First-principles data

## Ca3Sc2N4 (C2/c)
GLLB-SC results
calculated energy band gap: 4.54 eV